Simulation summary

O_As at the As core of the Lomer edge dislocation in gallium(III) arsenide (F-43m, No. 216) (Burgers vector 1/2⟨110⟩, line along ⟨110⟩, glide plane (001), core structure: 5/7 ring, one defect per 16.0 Å of line) was studied in HSE06 on r2SCAN geometries (remark: not checked against measurements; the crystal between the cell's cores is strongly sheared), where its stable q (core site, E_F 47% of the way from VBM to CBM) equals 1 e, its equilibrium charge state q in the bulk for E_F = E_VBM + 47% of E_g equals 1 e and its charge transition level ε(+1/-1) in the bulk, relative to the VBM equals 0.97 eV.
Within HSE06, a N(i)-In(Ga) pair in wurtzite gallium(III) nitride (M_tot = 1 μ_B at q = +2, M_tot = 2 μ_B at q = +1) (remark: the pair isn't bound at some charges; such values missed their lab check) is found to have a reorganisation energy λ for q = +2, starting at the q = +1 equilibrium geometry of 0.80 eV, a mean number of phonons emitted (Huang–Rhys factor) on relaxing in charge state +2 from the charge +1 geometry of 22, a 1D effective phonon energy ħΩ, charge +2, +2/+1 CCD of 32 meV, a reorganisation energy λ for q = +1, starting at the q = +2 equilibrium geometry of 1.03 eV, a mean number of phonons emitted (Huang–Rhys factor) on relaxing in charge state +1 from the charge +2 geometry of 25 and a 1D effective phonon energy ħΩ, charge +1, +2/+1 CCD of 39 meV.
Within ωB97M-V with measured sublimation enthalpies and rev-vdW-DF2's formation energy of the solid, the reaction TaH3Cp2(g) + 2 SiH3CH3(g) → TaSi2(s) + 2 CpH(g) + 2/3 CH3CCH(g) + 31/6 H2(g) (remark: this method missed its lab check) is found to have an enthalpy of reaction at 298 K of 1.94 eV.
Ni3Sn4 (C2/m) (Ni3Sn4-type structure, axes b < c < a, β = 105°, in shear on (010) along [001], other stresses relaxed) was studied in r2SCAN, where its Ni-Sn bond length (most elongated bond of this type) under a shear strain of 0% equals 2.675 angstrom, its Ni-Sn bond length (most elongated bond of this type) under a shear strain of 1.4% equals 2.686 angstrom, its Ni-Sn bond length (most elongated bond of this type) under a shear strain of 3.5% equals 2.706 angstrom, its Ni-Sn bond length (most elongated bond of this type) under a shear strain of 7% equals 2.746 angstrom, its Ni-Sn bond length (most elongated bond of this type) under a shear strain of 10.5% equals 2.794 angstrom and its Ni-Sn bond length (most elongated bond of this type) under a shear strain of 14% equals 2.849 angstrom.
An O atom (bonded to 1 In, 2 Ga and 1 Zn; 3.29 Å from the defect) at an O vacancy holding one H (charge +1; as H on metal; the missing O was bonded to 2 In, 1 Ga and 1 Zn; nearest metals Zn at 2.0 Å, In at 2.2 Å, In at 2.3 Å, Ga at 2.5 Å and In at 3.3 Å) in amorphous multicomponent oxide with In, Ga and Zn cations in a mole ratio of 1:2:1 was studied in LAK on r2SCAN geometries (remark: such values missed their lab check; a learned potential made the glass), where its ¹⁷O C_Q equals -2.18 MHz.
SiC (P63mc) (6H polytype, in tension along [0001], other stresses relaxed) was studied in r2SCAN (remark: on a k-mesh that may miss the band edges), where its theoretical E_g at 0% strain in tension equals 2.40 eV, its theoretical E_g at 1% strain in tension equals 2.35 eV, its theoretical E_g at 2.5% strain in tension equals 2.28 eV, its theoretical E_g at 5% strain in tension equals 2.17 eV, its theoretical E_g at 7.5% strain in tension equals 2.05 eV and its theoretical E_g at 10% strain in tension equals 1.98 eV.
Within RPBE//rev-vdW-DF2, *HCOOH → *CHOH + *O on CO*-precovered Ru(10-15), 8.9 CO* nm⁻² (periodic surface cell of 1.35 square nanometres) (remark: the barrier may be too high, as the path starts above the reactants' lowest state; the layer rearranges into a higher form than its reference, and a lower one may exist; the search may have missed a lower arrangement of the layer) is found to have a TS energy vs. gas-phase reactant of 2.15 eV and a transition-state destabilization relative to the clean surface, both energies referenced to the gas (positive = less stable) of 1.80 eV.
Within RPBE, substitutional Zr on the Si site at the Si-terminated CoSi2(111)/Ta-terminated WC-type TaN(0001) coincidence interface (solute coverage 1 atom per 0.86 nm², 7:12 coincidence cell, 10.9° rotation, TaN strained -2.2% and -2.2%) (remark: the same calculation in r2SCAN missed its lab check; an idealized interface, with no sites tried inside the TaN; the conductor would break within itself first) is found to have a Rice-Wang embrittlement energy per solute atom, signed negative for embrittlers and positive for cohesion enhancers, solute ending up on the TaN fracture surface of 2.64 eV.
C2H4(ads) → CH2CH(ads) + H(ads) on the Rh(100) surface was studied in optB88-vdW//rev-vdW-DF2 (remark: not checked against measurements), where its ΔE_rxn (species adsorbed separately) equals -0.06 eV.
A V(N)-Si(B) pair in boron nitride (F-43m, No. 216) (charge 0, spin 1, about C3v symmetry, nucleus: B with 4 N at 1.55 to 1.58 Å, 2.65 Å from the atom with the most spin, mean of 6 alike) was studied in DD-PBE0 on HSE06 geometries, where its isotropic component of the boron-11 hyperfine interaction equals 2.40 MHz, its dipolar hyperfine coupling T of ¹¹B (A∥ = a_iso + 2T) equals 0.70 MHz, its boron-11 quadrupole coupling constant (QCC) equals 0.15 MHz and its atomic spin population (Voronoi partitioning) equals 0.004 electrons.
gaseous HfCpF3 (name: (cyclopentadienyl)trifluorohafnium) was studied in binary-encounter-Bethe (BEB) theory on G0W0 levels//ωB97X-D3(BJ) (remark: not checked against measurements), where its maximum total electron-impact ionization cross section equals 17.9 Å² and its electron kinetic energy at the ionisation cross-section peak (E_peak) equals 89 eV.
Within HSE06-D3(BJ)//r2SCAN+rVV10, the etch step (*Ge)GeF3 + F2(g) → *GeF + GeF4(g) (F2 breaking the last Ge-Ge back bond; once the site has reacted with 2 HF) on Ge(111), with one H on each top Ge atom (1.25 nm² cell) (remark: not checked against measurements; may include the relief of strain in an etched pit) is found to have an overall reaction energy (isolated reactants to isolated products) of -5.57 eV.
Within DD-PBE0 on HSE06 geometries, N on O's site next to Ta on Hf's site in HfO2 (Pca21) (charge +1, spin 1/2, on the O site with 3 Hf at a mean 2.10 Å, about C1 symmetry, nucleus: Ta with 1 N at 2.00 Å and 6 O at 2.02 to 2.15 Å, part of the defect, 2.0 Å from the atom with the most spin) (remark: transition-metal guests' couplings missed their lab check; the PAW potential made test molecules' isotropic parts too large; the electron may be partly the host's own; the isotropic part lacks core polarization) is found to have an isotropic part a_iso of the ¹⁸¹Ta hyperfine tensor of -78.4 MHz.
the aqueous-phase ligand substitution [Co(H2O)6]²⁺ + C5H7NO4²⁻ → [Co(C5H7NO4)(H2O)3] + 3 H2O (ligand, in any protonation state: L-glutamate) was studied in r2SCAN-D4/SMD//B3LYP-D4 with no outer waters (remark: the same calculation in ωB97M-V/SMD missed its lab check; the method's mean absolute error on like measurements is 10.1 log units), where its log10 of the association constant at 25 °C equals 20.8.
Within TASK, interstitial O near the interfaces of the ZrO2/SiO2/Si(001) structure (defect 0.9 Å deep in amorphous SiO2 from its interface (no. 1) with the top surface of (001)-oriented Si, bonding to 2 Si at net charge +1 and 2 Si at -2) (remark: one site in one model; shallow levels aren't counted; the defect moves or rebonds away from this site; its depth differs with its charge) is found to have a charge state stable for all Fermi levels in the Si band gap of -2 e.
Within r2SCAN, an O atom (bonded to 2 Ga and 1 Zn; 3.21 Å from the defect) (the higher in coupling of 2 such) at an O vacancy holding one H (charge -1; as H on metal; the missing O was bonded to 3 Ga; nearest metals Ga at 1.6 Å, Ga at 1.7 Å, Ga at 2.1 Å, Ga at 3.2 Å and Ga at 3.6 Å) in amorphous oxide of Ga and Zn in the atomic ratio 5:1 (remark: such values missed their lab check; a learned potential made the glass; metals trap two of the electrons; the sign means little, as η is near 1) is found to have a ¹⁷O C_Q of 5.33 MHz and an EFG asymmetry parameter η of 0.92.
isolated Mg(ads) at step B (triangular microfacet) of Hf(0001) was studied in transition-state theory on RPBE with PBEsol's prefactor (remark: the same calculation in r2SCAN+rVV10 missed its lab check on barriers), where its terrace site-to-site jump frequency per path at 25 °C equals 2.5e+10 s⁻¹ and its terrace site-to-site jump frequency per path at 100 °C equals 6.7e+10 s⁻¹.
Within CCSD(T) with measured sublimation enthalpies, the reaction Mo(PhEt)2(g) → Mo(s) + PhEt(g) + cyclo[C(CHCH2)CHCHCHCHCH](g) + H2(g) (PhEt: ethylbenzene) is found to have an enthalpy of reaction at 298 K of -0.18 eV.
Within r2SCAN, H_i near the a-Al2O3/a-SiO2 interface (host a-SiO2, depth from interface 1: 3.6 Å, bonded neighbors: 1 O at q = +1, 1 Si at q = -1) (remark: one site in one model; shallow levels aren't counted; its depth differs with its charge) is found to have a most stable defect charge state with the Fermi energy at the amorphous Al2O3 valence-band edge of 1 e and a q(E_F = E_CBM), a-Al2O3 of -1 e.
Within r2SCAN, a Zn atom (bonded to 4 O; 3.70 Å from the defect) at an O vacancy (charge +2; the missing O was bonded to 1 Ga and 2 Zn; nearest metals Zn at 2.2 Å, Ga at 2.7 Å, Zn at 2.8 Å, Zn at 3.0 Å and Ga at 3.5 Å) in a-InGaZnO4 (cooling rate 3 K/ps) (remark: such values missed their lab check; a learned potential made the glass; includes a lasting rearrangement of the glass) is found to have a ⁶⁷Zn quadrupole coupling constant (C_Q) of 29.9 MHz and an EFG asymmetry parameter η of 0.47.
Within r2SCAN, a-In-Sn-O (In:Sn = 5:1) containing an H_i defect (mean over sites, Fermi level at the conduction band minimum, against ½H2) (remark: a learned potential made the glass; not checked against measurements; some of its traps are shallow in r2SCAN, and may ionise in a larger cell) is found to have a defect formation energy, q = -1 of 1.26 eV.
the gas-phase ion-pair formation e⁻ + SiBr(NMe2) → SiBr⁻ + NMe2⁺ (rearranged) + e⁻ was studied in r2SCAN-D4//ωB97X-D3(BJ) (remark: not checked against measurements), where its thermochemical threshold E_th(0 K) equals 8.27 eV.
Within r2SCAN, a Zn atom (bonded to 4 O; 3.11 Å from the defect) at an O vacancy (charge +2; the missing O was bonded to 1 Ga and 3 Zn; nearest metals Ga at 1.8 Å, Zn at 2.2 Å, Zn at 2.3 Å, Zn at 2.3 Å and Zn at 3.1 Å) in amorphous oxide of Ga and Zn in the atomic ratio 1:2 (remark: such values missed their lab check; a learned potential made the glass) is found to have a ⁶⁷Zn quadrupole coupling constant (C_Q) of 17.2 MHz and an EFG asymmetry parameter η of 0.87.
Ir on Si's site in Ti3SiC2 (P63/mmc) was studied in r2SCAN (remark: not checked against measurements), where its defect formation energy of dissolved Ir, chemical potentials fixed by bulk Ir and bulk Si equals 0.16 eV.
pentamolybdenum trisilicide (I4/mcm, No. 140) (W5Si3-type phase, under pure shear stress on (110) along [001]) was studied in r2SCAN, where its deformation energy (21% strain in shear) equals 191.3 meV/atom, its deformation energy (24.5% strain in shear) equals 244.2 meV/atom, its deformation energy (26.3% strain in shear) equals 272.8 meV/atom, its deformation energy (28% strain in shear) equals 298.6 meV/atom and its deformation energy (28.9% strain in shear) equals 312.4 meV/atom.
Within r2SCAN+rVV10, the etch step (*O)3Si(NH2) + HCl(g) → (*O)2SiCl(NH2) + *OH (HCl breaking the Si-O back bond) on α-cristobalite SiO2(101) surface with 4.9 NH2 groups per nm² (lateral cell size: 1.63 nm²) (remark: a proton is already shared or passed in the adsorbed state; the surface is metastable, as it has a lower form) is found to have a vibrational zero-point correction to ΔE‡ with respect to the pre-reaction adsorption complex of 0.02 eV and a ΔZPE for reactant adsorption of 0.13 eV.
Within LAK on r2SCAN geometries, an In atom (bonded to 7 O at 2.10 to 2.39 Å) in amorphous In-Ga-Zn oxide (In:Ga:Zn = 3:2:1) (defect-free, quenched sample 6) (remark: such values missed their lab check, which had only other elements; a learned potential made the glass) is found to have a ¹¹⁵In C_Q of 183 MHz.
two WSSe layers sliding from AbA BcB to AbA CaC stacking, the top one S-W-Se and the bottom one Se-W-S from below (ε_biaxial = -2%, registry given bottom first, anions in caps) was studied in r2SCAN+rVV10 (remark: not checked against measurements), where its lateral sliding barrier divided by the in-plane cell area equals 1.606 meV/Å^2, its max. interlayer shear stress equals 442 MPa, its 2D stiffness coefficient C11 of a single layer equals 168.5 N/m and its 2D stiffness coefficient C12 of a single layer equals 33.7 N/m.
The band of the Si-N stretch of NH bonded to Hf and Si (one mode per cell) at the reacting site after the step N-H* + Hf(NMe2)4 → N-Hf(NMe2)3* + HNMe2 on β-phase Si3N4 (0001) surface with areal densities of 6.0 NH2/nm² and 6.0 NH/nm² (slab model with a cell area of 1.5 nm²) was studied in PBEsol (remark: not checked against measurements; the product may have lower forms; rough, from few k-points), where its in-plane infrared intensity I_x + I_y per cell equals 31 km/mol.
C on O's site next to interstitial H in bixbyite In2O3 (Ia-3) (net spin 1 μB at charge 0 and 0 μB at charge -1) was studied in DD-r2SCAN (remark: one charge is never the lowest (negative U)), where its acceptor level (−1/0) above E_v equals 2.83 eV and its acceptor level (−1/0) below E_c equals 0.69 eV.
Within PBEsol ΔSCF on r2SCAN+rVV10 geometries, a C atom (bonded to H and 2 C) of intact adsorbed 2,2,6,6-tetramethyl-3,5-heptanedione (enol) on a-Al2O3 functionalized with OH at 7.2 groups/nm² (areal coverage of 0.45 per square nanometer) (remark: not checked against measurements; one small patch, and a learned potential made the glass; the surface is metastable, as it has a lower form) is found to have a core-level C 1s binding-energy shift (relative to C bonded to H and 2 C in gaseous Hthd) of 0.25 eV.
Within r2SCAN ΔSCF on r2SCAN+rVV10 geometries, a Cl atom (bonded to Mo; one of 2 alike) of intact adsorbed MoO2Cl2 on AlN(10-10) with coadsorbed OH and H, one on each first-layer Al and N atom, respectively (areal coverage of 1.08 per square nanometer) (remark: not checked against measurements; the surface is metastable, as it has a lower form) is found to have a Cl 2p3/2 XPS chemical shift referenced to the Cl atom bonded to Mo in the free MoO2Cl2 molecule of -3.07 eV, a Cl 2p3/2 CLS in the initial-state approximation, relative to Cl bonded to Mo in isolated MoO2Cl2 molecules of -1.95 eV and a Cl 2p3/2 core-level shift minus its initial-state part, relative to Cl bonded to Mo in gas-phase MoO2Cl2 of -1.12 eV.